Calculated properties

formula  symmetry  system  theory  remark  result
theta-alumina  -  magnesium-on-aluminum substitution neighboring a silicon-on-aluminum substitution, charge -1, spin 1/2, on the Al site with 4 O at a mean 1.77 Å and the Al site with 6 O at a mean 1.93 Å, about C1 symmetry, nucleus: O with 1 Si at 1.71 Å and 2 Al at 1.87 to 1.90 Å, 1.71 Å from the atom with the most spin  HSE06  this charge is never the stable one  isotropic ¹⁷O hyperfine coupling a -119 MHz; axial ¹⁷O hyperfine coupling b (A∥ = a + 2b) -9.66 MHz; quadrupole coupling eQVzz/h of ¹⁷O 3.65 MHz; field-gradient asymmetry η 0.86; net spin on the atom (in its Voronoi cell) 0.077 electrons; net s spin on the atom (in its PAW sphere) 0.013 electrons
rutile titanium dioxide  -  ruthenium-on-titanium substitution, charge 0, spin 1, about D2h symmetry, nucleus: O with 1 Ru at 1.95 Å and 2 Ti at 1.99 Å, 1.95 Å from the atom with the most spin, mean of 2 alike  PBEsol on HSE06 geometries  -  isotropic ¹⁷O hyperfine coupling a 0.71 MHz; axial ¹⁷O hyperfine coupling b (A∥ = a + 2b) 4.45 MHz; quadrupole coupling eQVzz/h of ¹⁷O -2.96 MHz; net spin on the atom (in its Voronoi cell) 0.121 electrons
MgO  Fm-3m  Al on Mg's site next to Ti on Mg's site, charge 0, spin 3/2, about C2v symmetry, nucleus: O with 6 Mg at 2.09 to 2.11 Å, 3.63 Å from the atom with the most spin, mean of 4 alike  HSE06  -  isotropic ¹⁷O hyperfine coupling a -3.91 MHz; axial ¹⁷O hyperfine coupling b (A∥ = a + 2b) -0.31 MHz; quadrupole coupling eQVzz/h of ¹⁷O -0.32 MHz; field-gradient asymmetry η 0.42; net spin on the atom (in its Voronoi cell) 0.007 electrons; net s spin on the atom (in its PAW sphere) 0.001 electrons
m-hafnium oxide  -  tantalum-on-hafnium substitution neighboring a hydrogen interstitial, charge -1, spin 1/2, about C1 symmetry, nucleus: O with 2 Hf at 2.01 to 2.09 Å, 1 Ta at 2.09 Å and 1 H at 2.14 Å, 2.09 Å from the atom with the most spin  HSE06  -  isotropic ¹⁷O hyperfine coupling a 2.83 MHz; axial ¹⁷O hyperfine coupling b (A∥ = a + 2b) -4.15 MHz; quadrupole coupling eQVzz/h of ¹⁷O -2.03 MHz; field-gradient asymmetry η 0.78; net spin on the atom (in its Voronoi cell) 0.039 electrons; net p spin on the atom (in its PAW sphere) 0.007 electrons
β-Ga2O3  C2/m  In on Ga's site next to interstitial O, charge -1, spin 1/2, on the Ga site with 6 O at a mean 2.00 Å, about C1 symmetry, nucleus: O with 3 Ga at 1.80 to 1.97 Å, 4.54 Å from the atom with the most spin  r²SCAN on HSE06 geometries  this charge is never the stable one; in a test radical the isotropic part was over 25% off the all-electron value  isotropic ¹⁷O hyperfine coupling a -10.4 MHz; axial ¹⁷O hyperfine coupling b (A∥ = a + 2b) -3.67 MHz
α-quartz germanium dioxide  -  aluminum-on-germanium substitution neighboring a silicon-on-germanium substitution, charge 0, spin 1/2, about C1 symmetry, nucleus: O with 1 Al at 1.72 Å and 1 Ge at 1.72 Å, 2.68 Å from the atom with the most spin  DD-PBE0 on HSE06 geometries  HSE06, which gave the structure, may spread the hole too far  isotropic ¹⁷O hyperfine coupling a -14.2 MHz; axial ¹⁷O hyperfine coupling b (A∥ = a + 2b) -12.7 MHz; quadrupole coupling eQVzz/h of ¹⁷O -5.92 MHz; net spin on the atom (in its Voronoi cell) 0.071 electrons
monoclinic zirconia  -  tungsten-on-zirconium substitution, charge +1, spin 1/2, about C1 symmetry, nucleus: O with 1 W at 2.09 Å and 3 Zr at 2.20 to 2.32 Å, 2.09 Å from the atom with the most spin  r²SCAN on HSE06 geometries  in a test radical the isotropic part was over 25% off the all-electron value  isotropic ¹⁷O hyperfine coupling a -4.48 MHz; axial ¹⁷O hyperfine coupling b (A∥ = a + 2b) -5.69 MHz
ordered Hf₀.₅Zr₀.₅O₂  Pc  tungsten-on-hafnium substitution, polar orthorhombic phase, Hf and Zr in alternate (001) planes, charge -1, spin 3/2, about C1 symmetry, nucleus: O with 2 Zr at 2.11 to 2.24 Å, 1 W at 2.21 Å and 1 Hf at 2.24 Å, 2.21 Å from the atom with the most spin  DD-PBE0 on HSE06 geometries  -  isotropic ¹⁷O hyperfine coupling a -3.86 MHz; axial ¹⁷O hyperfine coupling b (A∥ = a + 2b) 1.42 MHz; quadrupole coupling eQVzz/h of ¹⁷O -1.79 MHz; net spin on the atom (in its Voronoi cell) 0.073 electrons